Calculated properties

When an O atom (bonded to 1 In and 2 Ga; 3.51 Å from the defect) at an O vacancy holding one H (charge +1; as H on metal; the missing O was bonded to 1 In, 1 Ga and 2 Zn; nearest metals Ga at 1.9 Å, In at 2.3 Å, Zn at 2.6 Å, Zn at 3.1 Å and In at 3.6 Å) in amorphous InGaZnO4 is calculated with DFT (r2SCAN) (remark: not checked against measurements; a learned potential made the glass; includes a lasting rearrangement of the glass; without the cell's charged background, about 0.2 eV higher per unit of positive charge; with the core hole its sign may differ), the initial-state O 1s binding-energy shift (relative to its element's mean in the defect-free film) is -0.21 eV and the initial-state O 1s binding-energy shift (relative to the same atom without the defect) is -0.05 eV.